Within r²SCAN+rVV10, a shorted capacitor of tetragonal (P4mm) PbTiO3 (001) on SrO-ended SrRuO3(001) and under SrO-ended SrMoO3(001) (17 cation planes thick, ending in TiO2, cubic perovskite SrRuO3 and cubic perovskite SrMoO3 strained to fit the film, abrupt single-domain model, polarized away from the top interface, reached by spontaneous reversal from the opposite polarity) (remark: not checked against measurements) is found to have an out-of-plane lattice strain in the center of the film relative to bulk under the same in-plane strain of -2.7 % and an average out-of-plane polar cation–anion displacement in the bulk of 0.41 Å. A Cd_Mg center in MgO (magnesium oxide) (Fm-3m, cubic) (spin state with total moment 1 μB for defect charge +1 and 0 μB for defect charge 0) was studied in r2SCAN meta-GGA (remark: one charge would lose its carrier to a band; such energies were too low in their lab check), where its vertical luminescence energy for conduction-band electron capture, initial defect charge +1 equals 5.04 eV and its vertical optical ionization energy, hole to the valence band, initial charge state +1 equals 0.65 eV. A Ta_i center in MgZnSe2 (P-4m2, tetragonal) (ordered phase of the alloy) was studied in HSE06 hybrid DFT (remark: a lower state may be missing; this method missed its lab check on levels), where its E_ZPL (hole capture, initial charge +1) equals 2.16 eV, its Franck-Condon shift d_FC for capture of a hole by a center of charge +1 equals 0.67 eV, its mean phonon energy of the q → q + 1 hole-capture transition with q = +1 equals 18 meV, its Huang–Rhys factor S (lower bound, hole capture, q = +1) equals 37.5, its classical activation barrier to radiationless hole capture at a centre of charge +1 equals 0.82 eV and its peak emission energy E_em for hole capture at charge +1 (if radiative) equals 1.48 eV. Within r²SCAN+rVV10, one Ne atom in amorphous Y2Si2O7 (at one cell's bottleneck, in a ring of 2 Y, 2 Si and 4 O atoms, centred 1.51 Å from the nearest atom of the undisturbed glass, closest contact Ne to O 2.22 Å) (remark: not checked against measurements; a learned potential made the glass; bonds of the glass change) is found to have an overall permeation barrier along the optimal minimum-energy path (MEP) through the glass, referenced to the isolated gas species of 1.93 eV, an activation energy for diffusion, from the most stable site to the top of the easiest path through the glass of 1.96 eV and a ΔZPE (permeation barrier) of 0.04 eV. Within DD-r²SCAN, Si_As–V_Ga in zinc-blende gallium arsenide (ground-state structure at each charge state q) is found to have a relaxation volume at charge -2, Fermi level at the top of the valence band of -13.3 Å3, a relaxation volume in charge state -2 with the Fermi level at the conduction band minimum of -49.8 Å3, a change in formation energy per unit tensile biaxial strain in the (001) plane for charge state -2 with the Fermi level at the valence band maximum of 71 meV/%, a strain derivative of the defect formation energy for uniaxial stress along [110] (tensile strain positive), charge state -2, E_F at the VBM, minimum over defect orientations of -3 meV/% and a formation energy change per unit tensile strain under [110] uniaxial stress, highest value over orientations, q = -2, E_F at the valence band maximum of 74 meV/%. Within HSE06 on r²SCAN+rVV10 geometries, antipolar orthorhombic (Pbca) HfO2 with Sr on 6.25% of the cation sites and Ta on 12.5% of the cation sites (stress-free, one quasi-random Hf26Ta4Sr2O64 cell) (remark: not checked against measurements) is found to have an energy relative to the polar orthorhombic Pca2_1 phase of -7.3 meV per formula unit. Y_Al–Y_Al in alpha-aluminum oxide (R-3c, rhombohedral) (ground-state structure at each charge state q) was studied in HSE06 hybrid DFT (remark: the supercell may bias an open shell's anisotropy; not checked against measurements), where its (0/-1) charge transition level above the VBM at -1.5% hydrostatic volume change equals 7.963 eV, its (0/-1) charge transition level above the VBM at +1.5% hydrostatic volume change equals 7.799 eV, its ε(0/-1) − E_VBM at -2% biaxial (001) strain equals 7.851 eV, its defect level E(0/-1) − E_v in the most stable orientation, uniaxially stressed along [100] to -1% strain equals 7.825 eV and its defect level E(0/-1) − E_v in the most stable orientation, uniaxially stressed along [100] to +1% strain equals 7.799 eV. Within harmonic transition-state theory on optB88-vdW//rev-vdW-DF2, the elementary step CHCCHO* + * → CHCCO* + H* on Rh(100) (remark: the same calculation in rev-vdW-DF2 missed its lab check on barriers) is found to have a 200 °C forward rate constant, log10(k/s⁻¹) of 5.9, a 300 °C forward rate constant, log10(k/s⁻¹) of 7.3, a 400 °C forward rate constant, log10(k/s⁻¹) of 8.3, a log10 of the reverse reaction rate per site in s⁻¹ at unit coverages and 300 °C of 5.1 and a reactive sticking coefficient at 300 °C (log10) of 0.0. Within GGA-PBEsol, Al–Gd co-doped polar o-phase Hf0.5Zr0.5O2 (Pca2_1) with Al on 3.12% and Gd on 3.12% of cation sites, compensated by vacancies on 1.56% of O sites (zero stress, one Hf15Zr15AlGdO63 special quasirandom structure (SQS)) (remark: not checked against measurements) is found to have a unit-cell parameter a of 5.249 Å, a b-axis length of 5.046 Å and a unit-cell dimension along the c axis of 5.076 Å. A Pd_Ti center in rutile (titanium dioxide) (spin state with total moment 1 μB for defect charge -1 and 2 μB for defect charge -2) was studied in HSE06 + one-dimensional multiphonon theory (remark: a lower electronic state was found; depends on the cell's size; the host also self-traps holes; from an extrapolated curve; other routes probably dominate; such values missed their lab check badly, and real capture can be far faster), where its direct nonradiative multiphonon hole capture cross section at T = 300 K, initial charge state -2 equals 1.6e-22 cm², its direct nonradiative multiphonon hole capture cross section at T = 150 K, initial charge state -2 equals 1.1e-22 cm², its direct nonradiative multiphonon hole capture cross section at T = 450 K, initial charge state -2 equals 2.8e-22 cm², its C_p (300 K, direct multiphonon capture, defect charge q = -2 before capture) equals 1.2e-15 cm³/s and its local Arrhenius activation energy of the cross-section for capturing a hole at charge -2, near 300 K equals 0.03 eV. Within LAK on r²SCAN+rVV10 geometries, 2H-MoSe2 (P63/mmc) with Re on 4.17% of the Mo sites (6.7×10²⁰ cm⁻³) (bulk layered crystal, periodic array of neutral dopants, at the undoped r2SCAN+rVV10 lattice, no spin-orbit coupling) (remark: not checked against measurements; the sampled k-points may miss some valleys) is found to have a Fermi energy measured from the bottom of the conduction band in the dopant-free host with as many added electrons and a uniform neutralizing background of 0.131 eV. Within r2SCAN meta-GGA, a Ga atom (with a share of the trapped electrons; neighbours O at 1.89, 1.92 and 2.08 Å; nearest metal Ga at 2.54 Å; 1.28 Å from the defect) at an O vacancy with one H 2.9 Å away (charge -1; as H on metal; the missing O was bonded to 3 Ga; the metals nearest to the vacant site are Ga at 1.3 Å, Ga at 1.6 Å, Ga at 2.6 Å, Ga at 3.5 Å and Ga at 3.5 Å) in amorphous Ga2O3 (remark: a learned potential made the glass; metals trap two of the electrons) is found to have a s-electron gain inside the atomic sphere vs. the same atom with no defect of 0.13. The reaction Si(SiH3)4(g) → Si(SiH3)3* + SiH3* (dissociative adsorption) at two bonded surface atoms (bare Si and bare Si) on otherwise H-terminated Si(110) (slab area 1.25 nm² per cell) was studied in HSE06-D3(BJ)//r²SCAN+rVV10 with a ωB97M-V cluster correction (remark: not checked against measurements), where its E(pre-reaction complex) − E(surface) − E(gas-phase reactant) equals -0.83 eV and its reaction energy relative to the separated reactants equals -2.55 eV. A Zn atom (neighbours O at 1.89, 1.96, 1.97 and 2.10 Å; nearest metal Zn at 2.88 Å) in amorphous oxide with a metal composition of In:Ga:Zn = 1:3:6 (defect-free quenched configuration #8) was studied in LAK ΔSCF on r²SCAN geometries (remark: not checked against measurements; a learned potential made the glass), where its ΔBE(Zn 2p) relative to the Zn mean in the defect-free film equals -0.53 eV. Within HSE06-D3(BJ)//r²SCAN+rVV10 with a ωB97M-V cluster correction, the reaction O-Sn(tBu)(NMe2)2* + H2O → O-Sn(tBu)(NMe2)(OH)* + HNMe2 (co-reactant's ligand exchange; following O-H* + Sn(tBu)(NMe2)3 → O-Sn(tBu)(NMe2)2* + HNMe2; the grafted Sn is bonded to one O of the surface) on α-cristobalite SiO2(101) with 4.9 single silanols per nm² (1.63 nm² cell) (remark: not checked against measurements) is found to have an E(pre-reaction complex) − E(surface) − E(gas-phase reactant) of -0.67 eV, an overall reaction energy ΔE (isolated reactants → isolated products) of -0.07 eV, a ΔE_rxn from separated reactants to products still adsorbed on the surface of -0.64 eV and an energy of desorption of the volatile reaction product of 0.57 eV. Within r²SCAN on HSE06 geometries, a Li_C center in C (carbon) (Fd-3m, cubic) (charge +1, spin 1, about C3v symmetry, nucleus: C with 3 C at 1.51 Å and 1 Li at 2.24 Å, 2.78 Å from the atom with the most spin) (remark: may be spin-contaminated; in a test radical the isotropic part was over 25% off the all-electron value) is found to have an isotropic HFCC for ¹³C of -38.0 MHz and a ¹³C anisotropic hyperfine parameter b (A∥ = a + 2b) of -15.9 MHz. Within r2SCAN meta-GGA, an O atom (bonded to 2 In and 2 Zn; 3.36 Å from the defect) at an O vacancy (charge +2; the missing O was bonded to 1 In and 2 Zn; nearest metals Zn at 1.9 Å, Zn at 2.2 Å, Zn at 2.6 Å, In at 3.0 Å and In at 3.4 Å) in amorphous oxide with a metal composition of In:Ga:Zn = 1:1:4 (remark: not checked against measurements; a learned potential made the glass; without the cell's charged background, about 0.2 eV higher per unit of positive charge; with the core hole its sign may differ) is found to have an initial-state O 1s core-level binding energy shift relative to the O average in the defect-free film of 0.35 eV and an O 1s binding energy shift in the initial-state approximation, relative to the same atom without the defect of -0.08 eV. Within r²SCAN+rVV10, one Se atom on free-standing graphene with a four-atom hole (one C and its three neighbours) (remark: barely checked against measurements; a lower site may be missing) is found to have a binding energy at the most stable site (relative to the free atom, positive if bound) of 3.74 eV. Within TASK, Al on Si's site with added H near the interface of nitrided SiO2 on the polar faces of 4H-SiC (interface 1 of nitrided SiO2 on Si-face 4H-SiC (0001), 0.5 Å into the 4H-SiC) (remark: one site in one model; its depth differs with its charge; the same calculation in HSE06 missed its lab check) is found to have a 0/-2 trap level above the valence band edge of 4H-SiC of 1.80 eV. Within r2SCAN meta-GGA, fluorine incorporated in place of oxygen in an amorphous In-Ga-O network (In-to-Ga ratio of 1 to 5) (O site, first coordination shell in the undefected structure: 3 Ga at 1.85, 1.90, 1.91 Å) (remark: a learned potential made the glass; not checked against measurements; one site in one model) is found to have a Fermi level, counted upwards from the conduction band minimum, at which the ion takes two electrons and parts into a neutral O vacancy and a distant ion (charge +1) of 0.48 eV. An In atom (with a share of the trapped electrons; neighbours O at 2.08, 2.14, 2.23 and 2.28 Å; nearest metal In at 2.76 Å; 2.11 Å from the defect) at an O vacancy with one H 3.6 Å away (charge -1; as H on metal; the missing O was bonded to 2 In and 1 Zn; the metals nearest to the vacant site are In at 1.6 Å, In at 2.1 Å, In at 2.2 Å, Zn at 2.6 Å and Zn at 3.1 Å) in amorphous In-Ga-Zn oxide (In:Ga:Zn = 3:1:1) was studied in HSE06 ΔSCF on r²SCAN geometries (remark: not checked against measurements; a learned potential made the glass; it may ionize in a larger cell; metals trap two of the electrons, and in HSE06 such forms are almost never as stable as charge +1; without the cell's charged background, about 0.2 eV higher per unit of positive charge), where its ΔBE(In 3d) relative to the In mean in the defect-free film equals -0.44 eV. Within r2SCAN meta-GGA, N on O's site next to Zn on Ga's site in InGaZnO4 (P2/m) (with its cations ordered, on the O site with 1 Ga + 3 In neighbours at a mean 2.15 Å, net spin 1 μB at charge +3 and 2 μB at charge +2, in a metastable form at charge +2) (remark: it has rearranged away from the named sites; an unsure charge correction; from an extrapolated curve; such values missed their lab check) is found to have an E_rel (q = +2, from the q = +3 geometry) of 0.76 eV and an electron–phonon coupling strength (Huang–Rhys factor) in charge state +2, from the geometry of charge state +3 of 35. Co diffusion via vacancies in TiSi (titanium monosilicide) (Pnma, orthorhombic) (substituting for Ti, with an Ti vacancy partner, cell setting b < c < a) was studied in RPBE on r²SCAN geometries, where its transition-state cobalt magnetic moment equals 0 μB. a Co monomer on Ag(110) was studied in GGA-PBEsol (remark: the same calculation in r2SCAN+rVV10 missed its lab check on barriers; the adatom is metastable, as it's lower once it enters or rearranges the surface), where its lowest hopping diffusion barrier equals 0.344 eV, its E_d (hopping, second easiest direction) equals 1.485 eV and its exchange diffusion barrier with a surface atom equals 0.329 eV.